Task: estimate the r2SCAN result for the (10$\bar{1}$1) face of covellite CuS (outermost layer S (out of CuS), subsurface CuS and Cu).
Answer: work function 5.39 eV

Q: What does HSE06 give for the (110) face of GdBiO$_4$ in #15 (outermost layer O, subsurface Bi, from the bulk band edges)?
A: The ionization energy is 6.43 eV.

Task: estimate the r2SCAN result for the (110) face of SrZn$_2$ in #74 (outermost layer Sr, subsurface Zn and, on the other side, outermost layer Zn, subsurface Zn).
Answer: mean surface energy 0.86 J/m² and mean tensile surface stress averaged over directions 0.2 N/m

Task: estimate the r2SCAN+rVV10 with HSE06 band edges result for F$_{\mathrm{Se}}$ in rock-salt BaSe (in the growth that favours it most).
Answer: formation energy with Fermi level in mid gap -0.34 eV